Simulation summary

Crystal  Space group  Method  Frequency of the lowest Γ-point optical mode (negative values denote imaginary frequencies) [cm^-1]
FeRh2In  P4/mmm, no. 123  HSE  132.2